HSE06 ΔSCF on r2SCAN+rVV10 geometries gives an N atom (in a molecule with no bond to the surface; bonded to 2 C and Si; accepting an H bond from O) of intact adsorbed SiH(NMe2)3 on α-cristobalite SiO2(101) with 4.9 single silanols per nm² (coverage 0.61 per nm²) (remark: not checked against measurements) a core-level N 1s binding-energy shift (relative to N bonded to 2 C and Si in gaseous SiH(NMe2)3) of 0.34 eV.
RPBE ΔSCF on r2SCAN+rVV10 geometries gives a surface Mo atom (bonded to 2 O and 10 Mo, and to C of the adsorbate; 1.2 Å below the adsorbate-free surface's top heavy atom; one of 2 alike) beside reacted Mo(CO)6 (split into C5MoO5 (on Mo and O) and CO (on Mo)) on Mo(110), with half a layer of O in threefold hollows (2×1) (coverage 0.89 per nm²) (remark: its lab check passed, but had no case like this; other products may be lower) a core-level Mo 3d5/2 binding energy (from the Fermi level, calibrated to one measured line) of 228.15 eV and a core-level Mo 3d5/2 binding-energy shift (relative to the substrate's own line) of 0.25 eV.
HSE06 on r2SCAN+rVV10 geometries predicts that a free-standing (100) slab of antipolar orthorhombic (Pbca) HfO<sub>2</sub> with 6 cation layers (Miller indices refer to a 10.0 × 5.2 × 5.0 Å cell, 1 O per 26 Å² cell on each surface replaced by 2 Cl each) (remark: not checked against measurements; the k-mesh can miss a band edge) has an electron affinity (from the bulk band edge, mean of both faces) of 3.73 eV.
r2SCAN meta-GGA gives an In atom (bonded to 5 O; 3.82 Å from the defect) at interstitial H (charge -1; as a hydroxyl; nearest metals Zn at 2.2 Å, Ga at 2.4 Å, Ga at 2.6 Å, In at 2.7 Å and Ga at 3.1 Å) in InGaZnO<sub>4</sub> in the amorphous phase (remark: such values missed their lab check, which had only other elements; a learned potential made the glass; the structure isn't a minimum in HSE06; metals trap two of the electrons, and in HSE06 such forms are almost never as stable as charge +1; includes a lasting rearrangement of the glass) a quadrupole coupling C_Q of ¹¹⁵In of -62 MHz and a field-gradient asymmetry η of 0.65.